Calculated properties

Zr₆IrSe₂ (P-62m, hexagonal) / SevenNet-l3i5 (machine-learned potential) (remark: without LO-TO splitting) / maximum zone-center phonon frequency (no LO-TO splitting): 239 cm-1
Cd₅ZnS₃Te₃ (Cm, monoclinic) / mTASK / directional harmonic mean hole mass ⟨1/mh*⟩⁻¹: 0.402 m₀